DFT results

## bixbyite indium sesquioxide, defect pair of N at the O position and Mo at the In position (NO–MoIn), charge +1, C1 symmetry, local vibrational mode: the 2nd highest of 2, in a phonon gap
r2SCAN meta-GGA results
remark: may lie within the host's longitudinal optical band
proportion of the vibrational mode's kinetic energy localised on the nitrogen of the defect: 0.14
kinetic energy fraction of the mode localized on a Mo neighbor at 1.78 Å from the defect N: 0.14
fraction of the mode's kinetic energy on a nearby O atom: 0.09
modal KE fraction (In neighbour, 2.44 Å from defect N): 0.03